Task: estimate the r2SCAN meta-GGA result for LaCuAs2 (#166).
Answer: volume per atom 21.1 Å^3/atom

Task: estimate the r2SCAN meta-GGA result for Ga3AlP3Sb (#160) (lattice fixed to that of Ga3AlAs3Sb).
Answer: nearest-neighbor distance averaged over all atoms 2.452 Å and average distance from the P site to its 4 nearest neighbors 2.469 Å